Calculated properties

formula & space group & system & theory & remark & isotropic part of the ²⁹Si hyperfine tensor [MHz] & anisotropic ²⁹Si hyperfine constant b (A∥ = a + 2b) [MHz] \\
\hline
beta-Si3N4 & - & H interstitial paired with the N vacancy, charge -3, spin 1/2, on the N site with 3 Si at a mean 1.74 Å, about Cs symmetry, nucleus: Si with 3 N at 1.83 Å and 1 Si at 2.38 Å, 2.38 Å from the atom with the most spin, mean of 2 alike & r2SCAN on HSE06 geometries & the isotropic part lacks core polarization & -77.5 & -20.3 \\
Si2N2O & Cmc21 & P at the Si position, charge -2, spin 1/2, about C1 symmetry, nucleus: Si with 1 O at 1.62 Å and 3 N at 1.71 to 1.72 Å, 2.73 Å from the atom with the most spin & r2SCAN on HSE06 geometries & this charge is never the stable one; the isotropic part lacks core polarization & -23.9 & -1.78 \\
Si & - & substitutional Ag impurity, charge 0, spin 1/2, about Cs symmetry, nucleus: Si with 4 Si at 2.35 to 2.36 Å, 3.78 Å from the atom with the most spin, mean of 4 alike & r2SCAN on HSE06 geometries & not the lowest state that a search found; not HSE06's ground state; may be spin-contaminated; sensitive to the k-mesh; rough, as it's sensitive to the k-mesh; the isotropic part lacks core polarization & -23.8 & -4.41 \\
4H-SiC & P63mc & F on C's site next to interstitial F, 4H polytype, charge +1, spin 1/2, on the quasi-cubic site of C, about C1 symmetry, nucleus: Si with 4 C at 1.89 to 1.91 Å, 3.26 Å from the atom with the most spin & PBEsol on HSE06 geometries & probably depends on the cell's size; the isotropic part lacks core polarization & -120 & -0.55 \\
alpha-quartz SiO2 & P3221 & Au at the Si position, charge 0, spin 1/2, about C1 symmetry, nucleus: Si with 4 O at 1.60 to 1.65 Å, 1.65 Å from the atom with the most spin & r2SCAN on HSE06 geometries & the isotropic part lacks core polarization & 14.4 & -0.35 \\
zircon-type HfSiO4 & - & O vacancy, charge -1, spin 1/2, about Cs symmetry, nucleus: Si with 3 O at 1.69 Å, 2.91 Å from the atom with the most spin & r2SCAN on HSE06 geometries & this charge is never the stable one; the isotropic part lacks core polarization & -2.41 & -8.21 \\
zinc-blende SiGe & F-43m & vacancy of Ge, an ordered alloy, charge -1, spin 1/2, about Cs symmetry, nucleus: Si with 4 Ge at 2.40 Å, 4.1 Å from the atom with the most spin, mean of 2 alike & PBEsol on HSE06 geometries & a lower, rearranged state exists; the state is in doubt; the ground state is unsure; the isotropic part lacks core polarization & -11.9 & -2.53 \\
ZnGaInO4 & P2/m & interstitial O paired with Si at the Ga position, Ga and Zn ordered in rows, charge 0, spin 1/2, about C1 symmetry, nucleus: Si with 5 O at 1.70 to 1.74 Å, part of the defect, 1.7 Å from the atom with the most spin & DD-PBE0 on HSE06 geometries & this charge is never the stable one; the isotropic part lacks core polarization & 32.8 & 0.66 \\